La2OSe2 (P21/c), at 300 K
functional: r²SCAN
lattice thermal conductivity: 2.3 W/(m K)
isotopically pure lattice thermal conductivity: 2.3 W/(m K)
lattice thermal conductivity in 100 nm grains: 1.7 W/(m K)
lattice thermal diffusivity: 1.5 mm²/s
isochoric heat capacity: 1.57 MJ/(m³ K)
heat capacity weighted anharmonic linewidth percent of frequency: 2.0

Ni4Zr2HfSb4 (I-42m), 300 K
functional: r²SCAN
lattice thermal conductivity (a): 7.8 W/(m K)
lattice thermal conductivity (b): 7.8 W/(m K)
lattice thermal conductivity (c): 8.0 W/(m K)

Cr2Al4O9 (P-3c1), 600 K
functional: r²SCAN+U
lattice thermal conductivity: 12 W/(m K)
isotopically pure lattice thermal conductivity: 12 W/(m K)
lattice thermal conductivity in 100 nm grains: 8.4 W/(m K)
lattice thermal diffusivity: 2.9 mm²/s
isochoric heat capacity: 4.14 MJ/(m³ K)
heat capacity weighted anharmonic linewidth percent of frequency: 1.6

BiScIn2O6 (R3), at 600 K
functional: r²SCAN
lattice thermal conductivity (a): 2.4 W/(m K)
lattice thermal conductivity (b): 2.4 W/(m K)
lattice thermal conductivity (c): 2.3 W/(m K)

hexagonal zirconium monoxide, 600 K
functional: r²SCAN
remark: metallic, and in good metals electrons carry most of the heat; the lattice part leaves out scattering by electrons, so may be too high
lattice thermal conductivity (a): 17 W/(m K)
lattice thermal conductivity (b): 17 W/(m K)
lattice thermal conductivity (c): 18 W/(m K)

Bi2NiGaO6 (R3), at 600 K
functional: r²SCAN+U
lattice thermal conductivity (a): 2.4 W/(m K)
lattice thermal conductivity (b): 2.4 W/(m K)
lattice thermal conductivity (c): 2.3 W/(m K)

Mo3WTe2Se6 (P3m1), 600 K
functional: r²SCAN+rVV10
lattice thermal conductivity: 13 W/(m K)
isotopically pure lattice thermal conductivity: 14 W/(m K)
lattice thermal conductivity in 100 nm grains: 8.0 W/(m K)
lattice thermal diffusivity: 7.2 mm²/s
isochoric heat capacity: 1.86 MJ/(m³ K)
heat capacity weighted anharmonic linewidth percent of frequency: 0.73

Ca2FeTaO6 (P21/c), at 600 K
functional: r²SCAN+U
lattice thermal conductivity: 2.9 W/(m K)
isotopically pure lattice thermal conductivity: 2.9 W/(m K)
lattice thermal conductivity in 100 nm grains: 2.5 W/(m K)
lattice thermal diffusivity: 0.87 mm²/s
isochoric heat capacity: 3.31 MJ/(m³ K)
heat capacity weighted anharmonic linewidth percent of frequency: 5.2